Simulation summary

GGA-PBEsol run on Ga₃NP₂ in #156, C substituting for N (CN), 1/4 substitution finished: lattice parameter a = 3.605 Å, unit-cell parameter c = 9.081 Å, average nearest-neighbor distance at the 4-coordinate dopant site = 2.059 Å, relative change in mean atomic volume = -0.327 %
GGA-PBE run on Nb₆PbSn in #200, neutral Sn vacancy (VSn), 32-atom supercell, elemental reference states finished: formation enthalpy = 4.5 eV
PBE0@PBE run on (110)-oriented cubic rubidium selenide surface, 17.2 Å thick finished: electron affinity (EA) = 1.3 eV
HSE06@PBE run on GeSiO₄ in #65 finished: calculated E_g^dir = 4.896 eV
GGA-PBEsol run on (0001)-oriented rh-indium oxide surface, 9.7 Å thick finished: surface energy = 1.2 J m-2
GGA-PBEsol run on (010)-oriented YCN surface in #12, 3.7 Å thick finished: ionization energy = 4.3 eV
LDA run on CuAu-I ordered InGaAs2 in P-4m2, Ge substituting for As, 1 in 16 finished: lattice parameter a = 4.105 Å, unit-cell parameter c = 5.857 Å, average nearest-neighbor distance at the 4-coordinate dopant site = 2.482 Å, relative change in mean atomic volume = -0.119 %
GGA-PBE run on In₃Al₂PAs₄ in #8 finished: shortest interatomic distance = 2.384 Å